Simulation summary

With r2SCAN+rVV10, we obtain for a single adatom of Co on Ta(110) with one quarter of its top-layer sites taken by Pd (remark: not checked against measurements; a lower route may have been missed; functionals disagree on its spin; the added element's arrangement is assumed) an energy barrier for the exchange mechanism with a surface atom of 0.980 eV.
With r2SCAN+rVV10, we obtain for W/Ag(2 ML)/Ru(0001) (single adatom, pseudomorphic film) (remark: not checked against measurements; the adatom is metastable, as it's lower once it enters or rearranges the surface; it may sink or react before it hops; a lower route may have been missed; the adatom is partly embedded, or the surface buckles under it; probably depends on the cell's size; the added element's arrangement is assumed) an energy barrier for the exchange mechanism with a surface atom of 0.602 eV.
Calculations on a single Ru adatom on Au(111) under 3% of biaxial tension with r2SCAN+rVV10 (remark: not checked against measurements; the adatom is metastable, as it's lower once it enters or rearranges the surface; probably depends on the cell's size) yield an energy barrier for the exchange mechanism with a surface atom of 0.386 eV.
Calculations on a single W adatom on Cu(111) with Mo in a quarter of its top layer with RPBE (remark: not checked against measurements; a lower route may have been missed; a lower site may have been missed; the adatom is metastable, as it's lower once it enters or rearranges the surface; it may sink or react before it hops; the adatom is partly embedded, or the surface buckles under it; the program warned about an electronic state; the added element's arrangement is assumed) yield an energy barrier for the exchange mechanism with a surface atom of 0.609 eV.
Calculations on a single Al adatom on the Al_0.75Ir_0.25 surface alloy on Al(111) (alloyed in the top layer only) with r2SCAN+rVV10 (remark: not checked against measurements; a lower route may have been missed; a lower site may have been missed; the adatom is metastable, as it's lower once it enters or rearranges the surface; the added element's arrangement is assumed) yield an energy barrier for the exchange mechanism with a surface atom of 0.105 eV.